Calculated properties

We ran r2SCAN+rVV10 on Rb3Ag3P2 in R-3m and found that its highest phonon frequency is 332 cm-1, its highest longitudinal phonon frequency at gamma is 332 cm-1, its mean phonon frequency is 121 cm-1, its Debye temperature of the mean phonon frequency is 233 K, its widest phonon gap is 100 cm-1 and its zero point energy is 22.6 meV/atom.
When Ca2PtGaO6 in P21/c (at 600 K) is calculated with r2SCAN, the frequency below which heat is carried in 100 nm grains (50%) is 82 cm-1 and the frequency below which heat is carried in 100 nm grains (90%) is 198 cm-1.
When cesium thioantimonate(V) (Cs3SbS4) in Pnma is calculated with r2SCAN+rVV10, the rms displacement at 298 K (Cs, a) is 0.172 Å, the rms displacement at 298 K (Cs, b) is 0.198 Å, the rms displacement at 298 K (Cs, c) is 0.170 Å, the rms displacement at 298 K (Sb, a) is 0.128 Å, the rms displacement at 298 K (Sb, b) is 0.148 Å and the rms displacement at 298 K (Sb, c) is 0.127 Å.
When alpha-bismuth orthotantalate is calculated with r2SCAN, the highest polar longitudinal frequency is 766 cm-1.